First-principles data

We ran r²SCAN on Ca2Au5Al2 (P4/mmm) (ε_biax = -1% in the (100) plane) and found that its V/N is 20.1 Å³ per atom.

We ran PET-MAD-S 1.6 (machine-learned potential) on Cu3ZnAl2 (P4/mmm) and found that its V/N is 12.7 Å³ per atom.

When BaSrMgS2I2 (Cmmm) is calculated with PET-OMat-S (machine-learned potential), the V/N is 31.4 Å³ per atom.

We ran r²SCAN on LiUFe4P4 (Cmmm) and found that its V/N is 12.9 Å³ per atom.